{"compound": "(010)-oriented β-Ga₂O₃ with a hydroxylated surface (terminal OH: 5.8 × 10¹⁴ cm⁻², bridging OH: 5.8 × 10¹⁴ cm⁻²)", "system": "O atom (bonded to H and C; donating an H bond to O) of intact adsorbed HCOOH, coverage = 0.73/nm2", "method": "r2SCAN ΔSCF on r2SCAN+rVV10 geometries", "remark": "not checked against measurements; partly dissociated, with a bond stretched by over 18%; at best metastable, as a reacted form is lower", "core-level O 1s binding-energy shift (relative to O bonded to H and C in gaseous HCOOH) [eV]": -2.47, "initial-state part of the O 1s shift (relative to O bonded to H and C in gaseous HCOOH) [eV]": -0.57, "final-state (screening) part of the O 1s shift (relative to O bonded to H and C in gaseous HCOOH) [eV]": -1.90}
{"compound": "Al₂O₃ film on the In-terminated InP(001) substrate", "system": "O atom (bonded to 1 P at 1.54 Å and 1 Al at 1.79 Å with an angle of 119°; bonded to the added P; 0.7 Å into the amorphous Al2O3 from the interface) at P on In's site (charge +2; 0.4 Å into the InP from the interface) in a stack", "method": "PBEsol ΔSCF on HSE06 geometries", "remark": "atoms' shifts narrowly missed their lab check; one small model of the interface; includes a wider rearrangement of the stack; atoms move off their sites", "core-level O 1s binding-energy shift (relative to the mean line inside the amorphous Al2O3 without the defect) [eV]": 1.54, "initial-state part of the O 1s shift (relative to the mean line inside the amorphous Al2O3 without the defect) [eV]": 1.77, "final-state (screening) part of the O 1s shift (relative to the mean line inside the amorphous Al2O3 without the defect) [eV]": -0.23}
{"compound": "amorphous InZnO_x (In/Zn = 1/2)", "system": "O atom (of a hydroxyl; neighbours Zn at 2.03 Å (which has 5 O), Zn at 2.05 Å (4 O), In at 2.26 Å (6 O); H at 0.969 Å; 0.97 Å from the defect) at interstitial H (charge +1; as a hydroxyl; nearest metals Zn at 2.4 Å, Zn at 2.4 Å, Zn at 2.5 Å, Zn at 2.6 Å and In at 2.8 Å)", "method": "r2SCAN ΔSCF", "remark": "a learned potential made the glass; without the cell's charged background, about 0.2 eV higher per unit of positive charge", "core-level O 1s binding-energy shift (relative to its element's mean in the defect-free film) [eV]": 1.96}
{"compound": "amorphous In-Ga oxide (In:Ga = 1:5)", "system": "O atom (of a hydroxyl; neighbours Ga at 2.00 Å (which has 5 O), In at 2.22 Å (6 O), In at 2.32 Å (5 O); H at 0.991 Å; 0.99 Å from the defect) at interstitial H (charge +1; as a hydroxyl; nearest metals Ga at 2.5 Å, Ga at 2.6 Å, In at 2.8 Å, Ga at 2.8 Å and In at 2.9 Å)", "method": "LAK ΔSCF on r2SCAN geometries", "remark": "a learned potential made the glass; without the cell's charged background, about 0.2 eV higher per unit of positive charge", "core-level O 1s binding-energy shift (relative to its element's mean in the defect-free film) [eV]": 1.12}
{"compound": "a-HfO₂/a-Al₂O₃ stack", "system": "O atom (bonded to 3 Al at 1.77 to 1.83 Å; 2.3 Å from the defect's centre; 3.7 Å into the amorphous Al2O3 from the interface) at an O vacancy (charge 0; 3.1 Å into the amorphous Al2O3 from the interface) in a stack", "method": "PBEsol ΔSCF on HSE06 geometries", "remark": "atoms' shifts narrowly missed their lab check; one small model of the interface", "core-level O 1s binding-energy shift (relative to the mean line inside the amorphous Al2O3 without the defect) [eV]": 0.14, "initial-state part of the O 1s shift (relative to the mean line inside the amorphous Al2O3 without the defect) [eV]": 0.08, "final-state (screening) part of the O 1s shift (relative to the mean line inside the amorphous Al2O3 without the defect) [eV]": 0.06}
{"compound": "hydroxylated hexagonal La2O3(0001), with 10.0 OH per nm²", "system": "O atom (in C5H7O2; bonded to C, and to 2 La of the surface) of reacted acetylacetone (enol) (split into C5H7O2 (on La) and H (on O)), coverage 0.83 per nm²", "method": "HSE06 ΔSCF on r2SCAN+rVV10 geometries", "remark": "not checked against measurements; one of several forms of this termination; the surface is metastable, as it has a lower form; other products may be lower; a little less sure, as it converged slowly", "core-level O 1s binding-energy shift (relative to O bonded to C in gaseous Hacac) [eV]": -1.91}
{"compound": "amorphous phase of In-Ga-Zn-O with 3:2:1 cation stoichiometry", "system": "O atom (of a hydroxyl; neighbours Ga at 1.98 Å (which has 4 O), In at 2.17 Å (6 O); H at 0.978 Å; 0.98 Å from the defect) at interstitial H (charge -1; as a hydroxyl; nearest metals Ga at 2.4 Å, In at 2.5 Å, In at 2.8 Å, In at 3.0 Å and In at 3.6 Å)", "method": "LAK ΔSCF on r2SCAN geometries", "remark": "a learned potential made the glass; it may ionize in a larger cell; metals trap two of the electrons, and in HSE06 such forms are almost never as stable as charge +1; without the cell's charged background, about 0.2 eV higher per unit of positive charge", "core-level O 1s binding-energy shift (relative to its element's mean in the defect-free film) [eV]": 2.14}
{"compound": "cubic Y₂O₃", "system": "vacancy-silicon pair (VY–SiY), charge -2, on the Y site with 6 O at 2.25 to 2.33 Å, atom: O with 3 Y at 2.13 to 2.22 Å, 2.6 Å from the defect", "method": "HSE06 ΔSCF on r2SCAN geometries", "remark": "such values missed their lab check", "core-level O 1s binding-energy shift (relative to the perfect crystal) [eV]": -1.31}
{"compound": "Mo(110)/a-SiO₂/Mo(110) stack with 1.8 extra O atoms per nm²", "system": "O atom (bonded to 1 Si at 1.66 Å and 3 Mo at 2.20 to 2.33 Å; 3.7 Å from the defect's centre; 1.7 Å into the amorphous SiO2 from the electrode's outer plane) at interstitial C (0.3 Å outside the electrode's outer plane) in a stack", "method": "PBEsol ΔSCF on r2SCAN geometries", "remark": "atoms' shifts narrowly missed their lab check; one small model of the interface; the stack has a lower, rebuilt form; the shift's zero is unsure by a few tenths of an eV", "core-level O 1s binding-energy shift (relative to the mean line 3 to 5.5 Å from the metal in the amorphous SiO2 without the defect) [eV]": -0.45, "initial-state part of the O 1s shift (relative to the mean line 3 to 5.5 Å from the metal in the amorphous SiO2 without the defect) [eV]": 1.09, "final-state (screening) part of the O 1s shift (relative to the mean line 3 to 5.5 Å from the metal in the amorphous SiO2 without the defect) [eV]": -1.54}
{"compound": "amorphous HfO2 between Ti3AlC(001) electrodes", "system": "O atom (bonded to 3 Hf at 2.03 to 2.29 Å; 3.3 Å from the defect's centre; 4.4 Å into the amorphous HfO2 from the electrode's outer plane) at interstitial O (1.8 Å into the amorphous HfO2 from the electrode's outer plane) in a stack", "method": "PBEsol ΔSCF on r2SCAN geometries", "remark": "atoms' shifts narrowly missed their lab check; one small model of the interface; the stack's own moments are left out", "core-level O 1s binding-energy shift (relative to the same atom without the defect) [eV]": 0.31, "initial-state part of the O 1s shift (relative to the same atom without the defect) [eV]": 0.29, "final-state (screening) part of the O 1s shift (relative to the same atom without the defect) [eV]": 0.02}
{"compound": "bare (0001) β-Si₃N₄", "system": "O atom (in C3H7O; bonded to C, and to Si of the surface) of reacted AlMe2(OiPr) (split into Al (on N), 2 × CH3 (on Si) and C3H7O (on Si)), coverage = 0.67/nm2", "method": "HSE06 ΔSCF on r2SCAN+rVV10 geometries", "remark": "not checked against measurements; the surface is metastable, as it has a lower form; other products may be lower", "core-level O 1s binding-energy shift (relative to O bonded to C and Al in gaseous AlMe2(OiPr)) [eV]": 0.63}
{"compound": "amorphous In-Zn oxide (In:Zn = 5:1)", "system": "O atom (of a hydroxyl; neighbours In at 2.18 Å (which has 4 O), In at 2.32 Å (6 O), In at 2.32 Å (6 O); H at 0.979 Å; 0.98 Å from the defect) at interstitial H (charge -1; as a hydroxyl; nearest metals In at 2.4 Å, In at 2.7 Å, In at 2.8 Å, In at 2.8 Å and Zn at 3.2 Å)", "method": "LAK ΔSCF on r2SCAN geometries", "remark": "a learned potential made the glass; it may ionize in a larger cell; metals trap two of the electrons, and in HSE06 such forms are almost never as stable as charge +1; includes a lasting rearrangement of the glass; without the cell's charged background, about 0.2 eV higher per unit of positive charge", "core-level O 1s binding-energy shift (relative to its element's mean in the defect-free film) [eV]": 2.13}
{"compound": "a-Al₂O₃/a-In₃GaZn₂O₈ stack", "system": "O atom (bonded to 3 Al at 1.74 to 1.79 Å; 2.3 Å from the defect's centre; 5.2 Å into the amorphous Al2O3 from the interface) at an O vacancy (charge 0; 4.2 Å into the amorphous Al2O3 from the interface) in a stack", "method": "PBEsol ΔSCF on HSE06 geometries", "remark": "atoms' shifts narrowly missed their lab check; one small model of the interface", "core-level O 1s binding-energy shift (relative to the mean line inside the amorphous Al2O3 without the defect) [eV]": 0.07, "initial-state part of the O 1s shift (relative to the mean line inside the amorphous Al2O3 without the defect) [eV]": 0.16, "final-state (screening) part of the O 1s shift (relative to the mean line inside the amorphous Al2O3 without the defect) [eV]": -0.09}
{"compound": "(2×2)-O_fcc/Ir(111) at θ_O = 0.25", "system": "O atom (bonded to C and Ti) of intact adsorbed Ti(OMe)4, coverage = 0.98/nm2", "method": "RPBE ΔSCF on r2SCAN+rVV10 geometries", "remark": "not checked against measurements; a bond of the surface opens", "core-level O 1s binding-energy shift (relative to O bonded to C and Ti in gaseous Ti(OMe)4, after adding the adsorbate-free surface's work function) [eV]": -0.02}
{"compound": "bare, unpassivated (101) surface of the anatase polymorph of TiO₂", "system": "O atom (bonded to C, and to Ti of the surface; accepting an H bond from O) of intact adsorbed hexafluoroacetylacetone (enol), coverage = 0.86/nm2", "method": "r2SCAN ΔSCF on r2SCAN+rVV10 geometries", "remark": "not checked against measurements; at best metastable, as a reacted form is lower", "core-level O 1s binding-energy shift (relative to O bonded to C in gaseous Hhfac) [eV]": -2.00, "initial-state part of the O 1s shift (relative to O bonded to C in gaseous Hhfac) [eV]": -0.36, "final-state (screening) part of the O 1s shift (relative to O bonded to C in gaseous Hhfac) [eV]": -1.64}
{"compound": "a-ZrO₂/a-SiO₂ stack", "system": "O atom (bonded to 3 Zr at 2.03 to 2.22 Å; 1.6 Å from the defect's centre; 1.9 Å into the amorphous ZrO2 from the interface) at an O vacancy (charge +2; 2.8 Å into the amorphous ZrO2 from the interface) in a stack", "method": "HSE06 ΔSCF", "remark": "atoms' shifts narrowly missed their lab check; one small model of the interface; includes a wider rearrangement of the stack; atoms move off their sites", "core-level O 1s binding-energy shift (relative to the mean line inside the amorphous ZrO2 without the defect) [eV]": 0.50}
{"compound": "amorphous InZnO_x (In/Zn = 1/3)", "system": "O atom (neighbours Zn at 1.92 Å (which has 4 O), Zn at 1.96 Å (3 O), In at 2.12 Å (5 O), Zn at 2.27 Å (3 O); 2.71 Å from the defect) at interstitial H (charge -1; as H on metal; nearest metals Zn at 1.6 Å, Zn at 1.7 Å, In at 3.0 Å, Zn at 3.0 Å and In at 3.1 Å)", "method": "LAK ΔSCF on r2SCAN geometries", "remark": "not checked against measurements; a learned potential made the glass; the structure isn't a minimum in HSE06; usually not the lowest form at this charge; without the cell's charged background, about 0.2 eV higher per unit of positive charge", "core-level O 1s binding-energy shift (relative to its element's mean in the defect-free film) [eV]": -0.33}
{"compound": "zinc-blende InP", "space_group": "F-43m", "system": "N on P's site next to O on P's site, charge -1, atom: O with 3 In at 2.16 to 2.19 Å, part of the defect", "method": "PBEsol ΔSCF on r2SCAN geometries", "remark": "such values missed their lab check; one k-point can split like atoms by about 0.3 eV", "core-level O 1s binding-energy shift (relative to O on P's site at charge +1) [eV]": -1.19}
{"compound": "monolayer WS₂ capped with amorphous HfO₂", "system": "O atom (bonded to 4 Hf at 2.08 to 2.41 Å; 4.6 Å from the defect's centre; 5.2 Å into the amorphous HfO2 from the other interface) at an O vacancy (charge +2; 4.2 Å into the amorphous HfO2 from the interface) in a stack", "method": "r2SCAN ΔSCF on HSE06+D3(BJ) geometries", "remark": "atoms' shifts narrowly missed their lab check; one small model of the interface", "core-level O 1s binding-energy shift (relative to the same atom without the defect) [eV]": 0.50}
{"compound": "a-Al₂O₃/a-InGaZnO₄ stack", "system": "O atom (bonded to 2 Ga at 1.82 Å and 1 Zn at 1.92 Å; 3.0 Å from the defect's centre; 2.5 Å into the amorphous InGaZnO4 from the interface) at an O vacancy with added S (charge 0; 2.6 Å into the amorphous InGaZnO4 from the interface) in a stack", "method": "r2SCAN ΔSCF on HSE06 geometries", "remark": "atoms' shifts narrowly missed their lab check; one small model of the interface", "core-level O 1s binding-energy shift (relative to the same atom without the defect) [eV]": -0.10}
{"compound": "amorphous InGaO_x (In/Ga = 1/2)", "system": "O atom (neighbours Ga at 1.88 Å (which has 4 O), Ga at 1.93 Å (4 O), In at 2.12 Å (6 O); 2.1 Å from the defect) at an O vacancy (charge +2; the missing O was bonded to 3 In and 1 Ga; nearest metals Ga at 2.3 Å, In at 2.3 Å, In at 2.4 Å, In at 2.7 Å and Ga at 2.9 Å)", "method": "LAK ΔSCF on r2SCAN geometries", "remark": "not checked against measurements; a learned potential made the glass; without the cell's charged background, about 0.2 eV higher per unit of positive charge", "core-level O 1s binding-energy shift (relative to its element's mean in the defect-free film) [eV]": 0.62}
{"compound": "amorphous phase of In-Ga-Zn-O with 1:4:1 cation stoichiometry", "system": "O atom (of a hydroxyl; neighbours Ga at 1.83 Å (which has 4 O), Zn at 2.01 Å (5 O); H at 1.008 Å; 1.01 Å from the defect) at interstitial H (charge +1; as a hydroxyl; nearest metals Ga at 2.3 Å, Ga at 2.4 Å, Zn at 2.5 Å, Zn at 2.6 Å and Ga at 3.1 Å)", "method": "HSE06 ΔSCF on r2SCAN geometries", "remark": "a learned potential made the glass; without the cell's charged background, about 0.2 eV higher per unit of positive charge", "core-level O 1s binding-energy shift (relative to its element's mean in the defect-free film) [eV]": 1.50}
{"compound": "layer of (001)-oriented m-HfO₂ with an amorphous SiO₂ underlayer", "system": "O atom (bonded to 2 Si at 1.64 to 1.66 Å and 1 Hf at 2.64 Å; 3.7 Å from the defect's centre; 1.1 Å into the amorphous SiO2 from the interface) at an O vacancy with added 2 H (charge 0; 0.3 Å into the amorphous SiO2 from the interface) in a stack", "method": "PBEsol ΔSCF on HSE06 geometries", "remark": "atoms' shifts narrowly missed their lab check; one small model of the interface; atoms move off their sites", "core-level O 1s binding-energy shift (relative to the same atom without the defect) [eV]": 1.78, "initial-state part of the O 1s shift (relative to the same atom without the defect) [eV]": 1.38, "final-state (screening) part of the O 1s shift (relative to the same atom without the defect) [eV]": 0.40}
{"compound": "a-HfO₂/a-InGaZnO₄ stack", "system": "O atom (bonded to 3 Hf at 2.09 to 2.11 Å; 2.2 Å into the amorphous HfO2 from the interface) in a stack", "method": "HSE06 ΔSCF", "remark": "atoms' shifts narrowly missed their lab check; one small model of the interface", "core-level O 1s binding-energy shift (relative to the mean line inside the amorphous HfO2) [eV]": -0.15}